1. rock salt PbTe in Fm$\bar{3}$m, (110) face, thickness t = 4.6 Å: DFT-PBEsol avg. NN distance r$_{NN}$ 3.006 Å, separation of the film's two opposite outermost atomic planes 2.381 Å, minimum atomic pair distance r$_{min}$ 3.006 Å
2. KTl2Bi3S6 in C2/m: MACE-MPA-0 (machine-learned potential) VRH shear modulus G 19.62 GPa, VRH Young's modulus 50.37 GPa, highest Γ-point phonon frequency of the simulation cell 227.0 cm-1, E$_{mix}$ (ref. TlBiS$_{2}$ and KBiS$_{2}$, both R$\bar{3}$m) -4.197 meV atom⁻¹, Poisson's ratio from the Hill-averaged bulk and shear moduli 0.284, longitudinal sound speed in the polycrystalline material 3.221 km s⁻¹
3. Cu in Fm-3m, (110) surface, 18.9 Å film: PET-OMAD-S (machine-learned potential) E$_{surf}$ 1.96 J m-2; vs measured: Cu (Fm-3m): mean surface energy 1.725 J/m² (crystal-vapour)
4. NiWMoTiGe$_{8}$ in Pm: PET-OMat-S (machine-learned potential) VRH shear modulus G 65.06 GPa, VRH Young's modulus 163.3 GPa, highest Γ-point phonon frequency of the simulation cell 294.2 cm-1, E$_{mix}$ (ref. TiMo$_{2}$NiGe$_{8}$ and TiW$_{2}$NiGe$_{8}$, both Pm) 0.930 meV atom⁻¹, Poisson's ratio from the Hill-averaged bulk and shear moduli 0.255, longitudinal sound speed in the polycrystalline material 4.904 km s⁻¹